{"compound": "rock-salt TaC", "space_group": "Fm-3m", "system": "+4.5% uniaxial strain along [110]", "method": "HSE06", "calculated bandgap energy [eV]": 0.00}
{"compound": "2H-WSe2", "system": "+5.4% shear deformation between [11-20] and [0001]", "method": "r²SCAN+D3(BJ)", "calculated bandgap energy [eV]": 1.10, "measured": "unstrained WSe2 (P63/mmc): band gap = 1.21 eV (indirect, bulk)"}
{"compound": "Mg2CdZn2Se5", "space_group": "R3m", "system": "biaxially strained by +0.5% in the (0001) plane", "method": "DD-r²SCANH", "calculated bandgap energy [eV]": 2.76}
{"compound": "Ni4Au", "space_group": "R-3m", "method": "HSEsol", "remark": "doubtful: the cell isn't fully relaxed", "calculated bandgap energy [eV]": 0.00}
{"compound": "Mg2SnGeO6", "space_group": "R3", "method": "HSE06", "calculated bandgap energy [eV]": 5.01}
{"compound": "CrRh4", "space_group": "I4/m", "system": "uniaxially strained by +0.5% along [100]", "method": "r2SCAN", "calculated bandgap energy [eV]": 0.00}
{"compound": "Y2AgSi", "space_group": "Fm-3m", "method": "HSE06", "calculated bandgap energy [eV]": 0.00}
{"compound": "Rh2PtGa", "space_group": "P4/mmm", "system": "on the lattice of Rh2PtSn", "method": "HSE06", "calculated bandgap energy [eV]": 0.00}